Formula	Symmetry	Case	Method	Relative change in the (11-20) interplanar spacing [%]
MnZnSe2	P3m1	ε_biax = -1.6% in the (11-20) plane	PBEsol	1.861